DFT results

EAM (force field) predicts that a (110)-oriented surface of tetragonal TaW2Mo2 intermetallic (I4/mmm) (9.0 Å slab) has a γ_surf of 2.25 J/m².
LDA gives a neutral Cu interstitial in SnGeSeTe (R3m) (28-atom cell, from the pure elements) (remark: doubtful: it includes the strain energy of another functional's geometry) a formation enthalpy of 0.98 eV.
PET-OMat-S (machine-learned potential) predicts that the (010) surface of TiNbSi4 (Amm2) (3.5 Å film) has a γ_surf of 1.96 J/m².
PBE gives rhombohedral ordered Hf0.5Zr0.5C(10-10) (R-3m) (5.7 Å slab) a γ_surf of 3.70 J/m².
PBEsol gives phosphorus-site oxygen (O_P) in trigonal Cu2HfP2 (copper hafnium phosphide) (P-3m1) (1-in-12 replacement) a density of states N(E) averaged over approximately EF ± 0.4 eV of 0.187 states/eV per atom.
PBE gives the (100) surface of ZrTiO4 (Pmn21) (7.8 Å film) (remark: doubtful: it includes the strain energy of another functional's geometry) a γ_surf of 0.39 J/m².
r2SCAN predicts that T2-MgAl2C2 (P-3m1) has a computed energy band gap of 2.12 eV.
PBE+D3(BJ) gives Cs2LiGaCl6 (R-3m) (remark: doubtful: it includes the strain energy of another functional's geometry) an enthalpy of formation of -1.81 eV/atom.
EAM (force field) gives a (010)-oriented surface of orthorhombic CoNiCu intermetallic (Imm2) (8.8 Å slab) a γ_surf of 1.82 J/m².
PBEsol+U predicts that a (100)-oriented surface of monoclinic CoNbO4 (cobalt niobium oxide) (C2/m) (17.3 Å slab) (remark: doubtful: the cells may differ in a second way, such as a distortion that only some of them made, so their differences needn't come from the stated change) has a CBM depth below vacuum of 7.54 eV.
r²SCAN+D3(BJ) predicts that rhombohedral BiSbI6 (R-3) (remark: doubtful: it includes the strain energy of another functional's geometry) has an enthalpy of formation of -0.72 eV/atom.
SCAN gives the (11-20) surface of Pb2SSe (P3m1) (5.0 Å film) a CBM depth below vacuum of 2.76 eV.